amorphous Ga-Zn-O with Ga:Zn = 1:2, O atom (neighbours Ga at 1.83 Å (which has 4 O), Zn at 1.90 Å (3 O), Zn at 2.00 Å (5 O); 2.53 Å from the defect) at an O vacancy (charge +1; the missing O was bonded to 2 Ga and 1 Zn; nearest metals Zn at 1.4 Å, Ga at 2.1 Å, Ga at 2.5 Å, Ga at 2.7 Å and Ga at 3.3 Å)
functional: LAK on r2SCAN geometries
remark: not checked against measurements; a learned potential made the glass; this form is never the stable one in HSE06
¹⁷O a_iso: -71.0 MHz
¹⁷O hyperfine principal value (smallest in magnitude): -59.6 MHz
¹⁷O hyperfine principal value (intermediate in magnitude): -60.1 MHz
largest-magnitude principal value of the ¹⁷O hyperfine tensor: -93.1 MHz

ordered Mg0.25Zn0.75Se (P-43m), Ba-for-Zn substitution, alloy with ordered site occupancies
functional: r2SCAN
distance between Ba and its nearest neighbor Se in the +1 charge state: 3.01 Å
Ba off-site displacement, q = +1: 0.44 Å

non-crystalline In–Ga–Zn oxide with [In]:[Ga]:[Zn] = 3:2:1, O atom (of a hydroxyl; neighbours Ga at 1.98 Å (which has 4 O), In at 2.17 Å (6 O); H at 0.978 Å; 0.98 Å from the defect) at interstitial H (charge -1; as a hydroxyl; nearest metals Ga at 2.4 Å, In at 2.5 Å, In at 2.8 Å, In at 3.0 Å and In at 3.6 Å)
functional: LAK ΔSCF on r2SCAN geometries
remark: a learned potential made the glass; it may ionize in a larger cell; metals trap two of the electrons, and in HSE06 such forms are almost never as stable as charge +1; without the cell's charged background, about 0.2 eV higher per unit of positive charge
core-electron binding energy shift ΔCEBE of O 1s from the O mean in the defect-free film: 2.14 eV

amorphous In-Zn-O with In:Zn = 1:1, O atom (bonded to 4 In; 3.68 Å from the defect) at an O vacancy holding one H (charge +1; as H on metal; the missing O was bonded to 2 In and 2 Zn; nearest metals Zn at 1.9 Å, In at 2.1 Å, Zn at 2.6 Å, In at 3.0 Å and In at 3.6 Å)
functional: LAK on r2SCAN geometries
remark: such values missed their lab check; a learned potential made the glass
¹⁷O quadrupolar coupling constant C_Q: -2.32 MHz

amorphous In-Ga-O with In:Ga = 3:1, Ga atom (bonded to 4 O; 3.67 Å from the defect) at interstitial H (charge -1; as H on metal; nearest metals Ga at 1.7 Å, In at 2.0 Å, Ga at 2.6 Å, In at 3.6 Å and Ga at 3.7 Å)
functional: HSE06 on r2SCAN geometries
remark: such values missed their lab check; a learned potential made the glass; usually not the lowest form at this charge
⁷¹Ga NMR quadrupolar coupling parameter C_Q: -20.9 MHz

β-Ga2O3 (C2/m), N-for-O substitution paired with a Ga-site vacancy, Ga site: 4-fold O coordination, mean distance 1.84 Å, O site: 3-fold Ga coordination, mean distance 1.91 Å, net moment 1 μB (q = +3) and 0 μB (q = +2), metastable geometry for q = +2
functional: DD-r2SCAN
remark: one charge is never the lowest (negative U); the same atoms are lower as another defect; it has rearranged away from the named sites; such values missed their lab check
vertical transition energy for radiative electron capture, initial charge state +3: 0.81 eV
vertical photoionization energy for electron emission from charge state +2: 4.94 eV

amorphous In-Zn-O with In:Zn = 5:1, O atom (bonded to 2 In and 2 Zn at 2.01 to 2.09 Å), pristine, quenched model 3
functional: r2SCAN with semicore states
remark: such values missed their lab check; a learned potential made the glass
¹⁷O quadrupolar coupling constant C_Q: 3.13 MHz

monoclinic HfO2 (P2_1/c), Tc-for-Hf substitution, charge 0, spin 3/2, about C1 symmetry, nucleus: Hf with 7 O at 2.04 to 2.22 Å, 3.17 Å from the atom with the most spin
functional: HSE06
Voronoi spin population of the atom: 0.002 electrons
atomic s spin population ρs (PAW sphere): 0.001 electrons
p-projected spin magnetization within the atom's PAW sphere: 0.001 electrons
atomic d spin population ρd (PAW sphere): 0.001 electrons

polar orthorhombic Hf0.5Zr0.5O2 (space group Pca2_1) with 12.5% of the cations replaced by La and 6.25% of the anions replaced by F, zero external stress, random alloy modelled by one Hf14Zr14La4O60F4 SQS
functional: HSE06
mean static k value at fixed strain: 24.2
ε11^S (static, a = long axis): 20.4
κ along b (static, fixed strain): 25.0
low-frequency dielectric constant along [001], the polar axis, at constant strain: 27.1

InGaZnO4 (P2/m), N-for-O substitution paired with a Zn-on-Ga antisite, ordered cation arrangement, at the O site with 2 Ga and 2 Zn nearest neighbours, mean distance 1.99 Å, net magnetization 2 μB in charge state +2 and 1 μB in charge state +1, metastable structure in charge state +2
functional: HISS
remark: one charge is never the lowest (negative U); such values missed their lab check
reorganization energy in charge state +2, from the optimized geometry of charge state +1: 1.45 eV
Huang–Rhys factor S for relaxation in charge state +2 from the geometry of charge state +1: 54
ħω_eff, charge state q = +2, along the +2/+1 configuration coordinate: 24 meV
reorganization energy in charge state +1, from the optimized geometry of charge state +2: 1.58 eV
Huang–Rhys factor S for relaxation in charge state +1 from the geometry of charge state +2: 57
ħω_eff, charge state q = +1, along the +2/+1 configuration coordinate: 25 meV

gas-phase dissociation SnF(hmds) → Sn(hmds) + F, hmds: bis(trimethylsilyl)amido
functional: r2SCAN-D4//ωB97X-D3(BJ)
remark: not checked against measurements
bond dissociation energy at 0 K: 5.28 eV

octafluorocyclobutane adsorbed on bare β-Si3N4(0001), 0.67 intact molecules per nm²
functional: RPBE-D3//r2SCAN+rVV10
remark: not checked against measurements; the surface is metastable, as it has a lower form; at best metastable, as a reacted form is lower in r2SCAN+rVV10
adsorption energy, defined as E(adsorbate/surface) − E(surface) − E(free adsorbate): -0.24 eV

4H-SiC, vanadium-for-Si substitution paired with a H interstitial, 4H polytype, charge 0, spin 1, on the quasi-cubic site of Si, about Cs symmetry, nucleus: Si with 4 C at 1.84 to 1.93 Å, 2.73 Å from the atom with the most spin, mean of 2 alike
functional: r2SCAN on HSE06 geometries
remark: the isotropic part lacks core polarization
²⁹Si Fermi contact term: -19.7 MHz
A_dip(²⁹Si) (A∥ = A_iso + 2A_dip): -0.90 MHz

HfZrO4 (Pc), Al on Hf's site next to F on O's site, polar orthorhombic phase, Hf and Zr in alternate (001) planes, charge +1, spin 1/2, on the O site with 2 Hf and 1 Zr at a mean 2.11 Å, about C1 symmetry, nucleus: O with 2 Zr at 2.04 to 2.16 Å and 1 Hf at 2.05 Å, 2.7 Å from the atom with the most spin
functional: DD-PBE0 on HSE06 geometries
remark: a lower, rearranged state exists
¹⁷O A_iso: -11.9 MHz
anisotropic part b of the ¹⁷O hyperfine interaction (A∥ = a_iso + 2b): -7.61 MHz
¹⁷O quadrupolar coupling constant CQ: -1.50 MHz
Voronoi spin population of the atom: 0.043 electrons

β-Ga2O3 (C2/m) with Re on 8.33% of the Ga sites (3.2×10²¹ cm⁻³), periodic array of neutral dopants, site beside 6 O, at the undoped r2SCAN lattice, no spin-orbit coupling
functional: LAK on r2SCAN geometries
remark: not checked against measurements; dopant states pin the Fermi level, so the carrier count is an estimate
theoretical band center of the majority-spin Re d states within the gap relative to E_VBM: 2.67 eV
theoretical minimum energy of the spin-majority Re d level in the band gap, measured from the valence band maximum: 2.35 eV
theoretical top of the majority-spin-channel Re d defect band in the gap, referenced to the VBM: 3.07 eV
electron filling of the spin-majority Re d-derived gap level: 100 %
rhenium share of the majority-spin Re d band in the band gap: 78 %

NiCl2(s) (R-3m), etch reaction NiCl2(s) + 2 NH3(g) → Ni(NH2)2(g) + 2 HCl(g)
functional: r2SCAN+rVV10
remark: another spin state is close in energy
net reaction energy per atom removed: 4.72 eV

regular Si–O bond in the interfacial region of HfSiO4 on Si(001), 0.1 Å into the Si from interface 1, the upper (001) face of Si against HfSiO4, total charge 0, reaction: among the atoms of Si-O + H2O, a step that breaks O-H and forms Si-O and O-H
functional: r2SCAN
remark: one path at one site in one model; not checked against measurements
reaction energy (negative = exothermic): 1.23 eV

O-site F in amorphous Ga-Zn mixed oxide ([Ga]:[Zn] = 1:1), at the oxygen site bound to gallium at 1.92 and 1.96 Å and to zinc at 2.00 and 2.21 Å prior to defect formation
functional: DD-PBE0
remark: a learned potential made the glass; not checked against measurements; one site in one model
Fermi level, counted upwards from the conduction band minimum, at which the ion takes two electrons and parts into a neutral O vacancy and a distant ion (charge +1): -0.13 eV

P atom on the Si site of a Si dangling bond backed by three N, near the interface of Si3N4 on the polar faces of GaN, interface 2 between GaN (N face, (000-1)) and amorphous Si3N4, 5.1 Å into the Si3N4
functional: TASK
remark: one site in one model; the glass itself may hold the carrier; the defect moves or rebonds away from this site; the same calculation in HSE06 missed its lab check
defect transition level (+2/0) above EV of GaN: 0.73 eV

Ir (Fm-3m), (111) cleavage through a layer of substitutional Re on Ir sites, 3.91 Re atoms/nm² (1 per 4 primitive surface cells), charge-neutral supercell, cleaved between atomic layers 2.22 Å apart
functional: PBEsol on rescaled r2SCAN geometries
remark: not checked against measurements
change in rigid work of separation per Re atom relative to the pure crystal: 0.51 eV
ideal cleavage strength (rigid separation, estimated at the opening where the r2SCAN stress peaks): 46.6 GPa
estimated change in peak cohesive stress (σ_max − σ_max,pure)/σ_max,pure at the r2SCAN peak-traction opening: 4.2 %

hexagonal La2O3, N-for-O substitution, total spin moment of 0 μB in the +1 charge state and 1 μB in the 0 charge state, with a metastable structure in the 0 charge state
functional: r2SCAN
remark: one charge is never the lowest (negative U); from an extrapolated curve; such barriers missed their lab check, and real ones can be far lower
classical activation energy for electron capture at charge +1, from the CC diagram: 0.02 eV
Marcus activation energy for electron capture by the defect in charge state +1: 0.03 eV

Ni2Al3 (P-3m1), Cd-for-Al substitution, energetically preferred site among the inequivalent ones
functional: r2SCAN
remark: not checked against measurements
Cd impurity formation energy, referenced to bulk Cd and bulk Al: 1.56 eV

few-layer MoS2 (N = 6) with AbA BcB CaC BcB AbA BcB stacking, stacking written from the bottom layer up, anion sites capitalized
functional: LDA
remark: not checked against measurements
mean on-site electrostatic potential of layer 2 with respect to that of layer 1 (layers labeled from the bottom): -68.9 mV
mean on-site electrostatic potential of layer 3 with respect to that of layer 2 (layers labeled from the bottom): -80.9 mV
mean on-site electrostatic potential of layer 4 with respect to that of layer 3 (layers labeled from the bottom): 80.5 mV
mean on-site electrostatic potential of layer 5 with respect to that of layer 4 (layers labeled from the bottom): 81.6 mV
mean on-site electrostatic potential of layer 6 with respect to that of layer 5 (layers labeled from the bottom): -95.0 mV

enol H(hfac) adsorbate on a clean MgO(100) surface, 0.71 intact molecules per nm²
functional: HSE06-D3//r2SCAN+rVV10
remark: not checked against measurements; at best metastable, as a reacted form is lower in r2SCAN+rVV10; a bond of the surface opens
adsorption energy, defined as E(adsorbate/surface) − E(surface) − E(free adsorbate): -1.50 eV